Computed values

monoclinic C8H12Br4 [P2_1/c] by r2SCAN+rVV10 → electron mass (at 14° from the normal to the bc plane) 1.4 m_e, electron mass (at 14° from c) 2.3 m_e, electron mass (along b) 4.4 m_e
monoclinic Rb2U2PuTe6 [C2/m] by r2SCAN+rVV10 → electron mass (along b) 0.96 m_e, electron mass (along a) 9.7 m_e